Calculated properties

crystal  space group  system  theory  result
SrPt3In2  P6/mmm  -  rev-vdW-DF2  lowest q = 0 optical phonon frequency ν_opt (minus sign if imaginary) -54.73 cm^-1
Zn4CaS5  I-4m2  on the lattice of CaZn4Se5  PBEsol  lowest q = 0 optical phonon frequency ν_opt (minus sign if imaginary) 48.27 cm^-1; one-third of the trace of the high-frequency dielectric tensor 5.724; mean long-wavelength refractive index 2.393; birefringence Δn (ne − no) -0.022
InCa4  I4/m  -  HSE06  lowest q = 0 optical phonon frequency ν_opt (minus sign if imaginary) 88.83 cm^-1
GeSnS3Te  P3m1  -1.5% biaxial strain in the (0001) plane, other dimensions held  r2SCAN+D3(BJ)  lowest q = 0 optical phonon frequency ν_opt (minus sign if imaginary) 27.05 cm^-1
ZnHgCdTe3  P3m1  -  Stillinger-Weber (force field)  lowest q = 0 optical phonon frequency ν_opt (minus sign if imaginary) 38.72 cm^-1
Zn2Cd2SSe3  P3m1  -  r2SCAN+D3(BJ)  lowest q = 0 optical phonon frequency ν_opt (minus sign if imaginary) 27.47 cm^-1; one-third of the trace of the high-frequency dielectric tensor 6.125; mean long-wavelength refractive index 2.475
Ag2NaRbSe2  P-3m1  -  PET-OMAD-S (machine-learned potential)  lowest q = 0 optical phonon frequency ν_opt (minus sign if imaginary) 46.62 cm^-1
Li4Cs2Br5Cl  I-42m  -  HSE06  lowest q = 0 optical phonon frequency ν_opt (minus sign if imaginary) 42.23 cm^-1
NaCu4P3  R-3m  -  r2SCAN  lowest q = 0 optical phonon frequency ν_opt (minus sign if imaginary) 68.88 cm^-1
In2SSe2  Imm2  -  PET-OMat-S (machine-learned potential)  lowest q = 0 optical phonon frequency ν_opt (minus sign if imaginary) 56.17 cm^-1; directionally averaged lattice thermal conductivity κL at 300 K 2.435 W/mK; lattice thermal conductivity (κxx + κyy + κzz)/3 at 300 K with one isotope per element 2.461 W/mK
L12 Rh3Ti  -  +3% uniaxial strain along [111], other dimensions held  BEEF-vdW  lowest q = 0 optical phonon frequency ν_opt (minus sign if imaginary) 134.5 cm^-1
Hg2PbZnSeTe3  Pmm2  -  MACE-MPA-0 (machine-learned potential)  lowest q = 0 optical phonon frequency ν_opt (minus sign if imaginary) 12.17 cm^-1
Zr2PdN  P63/mmc  -  PBEsol  lowest q = 0 optical phonon frequency ν_opt (minus sign if imaginary) 49.20 cm^-1; phonon-limited in-plane resistivity ρab at 300 K 59.63 μΩ·cm; phonon contribution to the c-axis resistivity at 300 K 96.03 μΩ·cm; e-ph coupling constant 0.849; electronic mean free path ℓ at 300 K 1.977 nm
OsNaCsO4  I-4  -0.5% biaxial strain in the (100) plane  PBEsol  lowest q = 0 optical phonon frequency ν_opt (minus sign if imaginary) 70.20 cm^-1
RhIr2V  P4/mmm  -1% biaxial strain in the (110) plane  PBEsol  lowest q = 0 optical phonon frequency ν_opt (minus sign if imaginary) 126.7 cm^-1
Mg2Pb2S3Se  Pmm2  -  WC  lowest q = 0 optical phonon frequency ν_opt (minus sign if imaginary) -44.42 cm^-1